NbSi3C4 (#156) was studied in GFN1-xTB (tight binding), where its density of states within about 0.4 eV of the Fermi level equals 0.426 states/eV per atom.